[transition-state theory on rev-vdW-DF2//r2SCAN+rVV10] methyl-terminated amorphous SiO2 with residual OH (2.8 Si-CH3 and 1.4 OH per nm²), a model of SiOCH, reaction O-H* + Ti(NMe2)4 → O-Ti(NMe2)3* + HNMe2 (Ti(NMe2)4 = tetrakis(dimethylamido)titanium), at a gas pressure of 10 Pa, in a 1.45 nm² simulation cell (remark: this method missed its lab check on sticking probabilities; an upper limit; no saddle was found; one patch of a glass that a learned potential made; the slab may have a lower form): log10 of the reaction probability per surface collision at 250 °C = 0.0
[RPBE on r2SCAN+rVV10 geometries] T-phase (P4mm) KNbO3 (001) layer between two grounded Pd (001) contacts, 17 cation planes thick, ending in KO, fcc Pd strained to fit the film, abrupt single-domain model (remark: not checked against measurements): out-of-plane electric field in the film (negative when opposite to the polarization) = -2.2 MV/cm